Simulation summary

formula, space group, system, functional, remark, result
monoclinic Y2OS2, No. 14, "P atom occupying a S lattice site (5-fold site), substitution level 1/16", r²SCAN+rVV10, -, net spin moment of the cell 1 μB; largest spin moment on one atom 0.517 μB
monoclinic ordered In0.375Ga0.125Al0.5As, No. 6, "B atom occupying an Al lattice site (site 2 of 4), 25% B doping", r²SCAN, -, theoretical widest gap near the Fermi level 0.722 eV; theoretical gap between filled and empty levels 0.722 eV
monoclinic Sn3Se4, No. 12, -, PBEsol, -, density of states within about 0.2 eV of the Fermi level 0.387 states/eV per atom
monoclinic ordered Na0.5Li0.5VSe1.25S0.75, No. 8, -, PBEsol, -, bulk modulus 74 GPa
RhCu4Al5, -, "slab model of the (110) surface, thickness ≈ 9 Å, indexed as {310} in the underlying cubic cell, Co substituted for the outermost Cu", PBEsol, doubtful, largest spin moment on one atom 0.139 μB
tetragonal PtPd6Ag, No. 123, "Ni atom occupying a Pt lattice site, substitution level 1/4", PBEsol, -, density of states within about 0.4 eV of the Fermi level 1.451 states/eV per atom; spin polarisation near the Fermi level -10.20 %; largest spin moment on one atom 0.923 μB
Ca2N2S, C2/c, "(010) surface, 3.9 Å film", TM, -, electron affinity 2.81 eV
monoclinic MgRuO4, No. 13, -, r²SCAN, -, density of states within about 0.4 eV of the Fermi level 0.614 states/eV per atom
tetragonal W2IrRh (100), No. 139, slab thickness = 3.9 Å, HSEsol, -, density of states within about 0.2 eV of the Fermi level 0.573 states/eV per atom
tetragonal MoCr3Rh4 (100), No. 139, slab thickness = 3.7 Å, PBEsol+SOC, not the ground state; doubtful, "density of states within about 0.2 eV of the Fermi level 1.676 states/eV per atom; largest spin moment on one atom 2.721 μB; largest orbital moment on one atom, in size 0.025 μB"
tetragonal Cs2SnCl2At2 (100), No. 139, slab thickness = 13.9 Å, HSE06, -, surface energy 0.12 J/m2
monoclinic MoGaO3, No. 15, -, LDA, not the ground state, net magnetic moment 0.33 μB/atom
Cd3B2O6, P-1, "neutral Cd vacancy (site 3 of 3), 44-atom cell, from the pure elements", HSE06, doubtful: it includes the strain energy of another functional's geometry, formation energy 5.93 eV
scheelite-type samarium vanadate, -, -, r²SCAN, -, formation energy -3.07 eV/atom
tetragonal Ca2Ir4NiP3, No. 115, "neutral Ca vacancy, simulation box of 30 atoms", HSEsol, -, density of states within about 0.4 eV of the Fermi level 0.413 states/eV per atom
Zn2OS, I-42d, "(110) surface, 3.5 Å film", WC, -, electron affinity 3.31 eV
CaIrAl4Si2, P4/mmm, "In substituting for Si, 1 in 8", SG4, -, density of states within about 0.4 eV of the Fermi level 0.237 states/eV per atom
La4Pd2Ag5, P2/m, "(001) surface, 8.9 Å film", HSE06, -, work function 3.66 eV
monoclinic Ta2VRh3Ni6, No. 12, -, r²SCAN, -, density 11.85 g/cm³; mean distance to the nearest neighbour 2.562 Å; lattice constant a 9.107 Å; lattice constant b 5.177 Å; lattice constant c 6.385 Å; β of the conventional cell 91.32 °
HgGeS, -, "slab model of the (11-20) surface, approx. thickness 9 Å, Sn instead of the outermost Ge", HSE06, -, electron affinity 3.87 eV
HfGeO4, I41/a, "Au substituting for Ge, 1 in 4", rev-vdW-DF2, -, net spin moment of the cell 0.999 μB; largest spin moment on one atom 0.336 μB
monoclinic Al3Ga3S6Te2Se, No. 8, -, PBEsol, -, energy of mixing from AlGaS2Se and AlGaS2Te in the Cm structure 1.072 meV/atom
tetragonal YNpSb2 (110), No. 123, slab thickness = 6.1 Å, MS1, -, net magnetic moment 0.99 μB/atom
tetragonal Rh2PdSi2 (101), No. 127, slab thickness = 10.3 Å, PBEsol, -, density of states within about 0.2 eV of the Fermi level 0.456 states/eV per atom